DFT results

Q: What does DFT (r2SCAN) give for orthorhombic Ag3CuRbFr3 in Fmmm?
A: The average distance from Cu to its 8 nearest neighbors is 3.816 Å.

Q: What does DFT (r2SCAN) give for orthorhombic Sn8AuCu in C222?
A: The average distance from Cu to its 8 nearest neighbors is 2.787 Å.